DFT results

At the vdW-DF-C09 level, neutral interstitial O (O_i) in tetragonal Ca4La2As3O2 (No. 139) (44 atoms per supercell, pure elements as reference) (remark: doubtful: it includes the strain energy of another functional's geometry) shows a defect formation enthalpy ΔHf of -5.35 eV.